{"compound": "Ge3Si3N8", "space_group": "No. 143", "system": "point defect Va_N[0] (site 6 of 8), 28-site supercell, all Δμ = 0 relative to the elemental phases", "method": "SevenNet-0+D3(BJ) (machine-learned potential)", "E_form [eV]": 5.46}
{"compound": "Hf3ZrS5Te3", "space_group": "No. 6", "system": "point defect Va_S[0] (site 2 of 5), 24-site supercell, all Δμ = 0 relative to the elemental phases", "method": "r2SCAN+D3(BJ)", "E_form [eV]": 4.43}
{"compound": "BaNi2Sn2O7", "space_group": "I4/mmm", "system": "neutral Sn vacancy, 24-atom cell, from the pure elements", "method": "PBEsol", "remark": "not the ground state", "E_form [eV]": 4.59}
{"compound": "Ba-Sr-Au compound Ba5Sr2Au2", "space_group": "No. 164", "system": "point defect O_i[0], 36-site supercell, all Δμ = 0 relative to the elemental phases", "method": "MACE-MPA-0 (machine-learned potential)", "E_form [eV]": -5.48}
{"compound": "Al7P3As4", "space_group": "No. 160", "system": "point defect Al_As[0] (site 2 of 4), 56-site supercell, all Δμ = 0 relative to the elemental phases", "method": "r2SCAN", "remark": "doubtful", "E_form [eV]": 3.89}
{"compound": "CaYPd6", "space_group": "P-6m2", "system": "neutral Ca-on-Y antisite, 48-atom cell, from the pure elements", "method": "HSE06", "remark": "doubtful: it includes the strain energy of another functional's geometry", "E_form [eV]": 1.67}
{"compound": "Cd4OF6", "space_group": "No. 137", "system": "point defect Cd_i[0], 44-site supercell, all Δμ = 0 relative to the elemental phases", "method": "SevenNet-0+D3(BJ) (machine-learned potential)", "E_form [eV]": 0.62}
{"compound": "zirconium niobium titanium silicide ZrNbTi6Si8", "space_group": "No. 10", "system": "point defect Va_Ti[0] (site 1 of 4), 32-site supercell, all Δμ = 0 relative to the elemental phases", "method": "r2SCAN", "E_form [eV]": 1.96}
{"compound": "titanium palladium telluride TiPd9Te2", "space_group": "No. 123", "system": "point defect Va_Te[0], 24-site supercell, all Δμ = 0 relative to the elemental phases", "method": "PBEsol", "E_form [eV]": 1.85}
{"compound": "TlCoB2O6", "space_group": "No. 148", "system": "point defect Co_B[0], 30-site supercell, all Δμ = 0 relative to the elemental phases", "method": "r2SCAN", "E_form [eV]": 3.64}
{"compound": "NbW3S7Se", "space_group": "Cm", "system": "neutral S vacancy (site 6 of 7), 24-atom cell, from the pure elements", "method": "rVV10", "E_form [eV]": 2.98}
{"compound": "Pd6S", "space_group": "P-31c", "system": "neutral Pd-on-S antisite, 42-atom cell, Pd-rich", "method": "r2SCAN", "E_form [eV]": 2.99}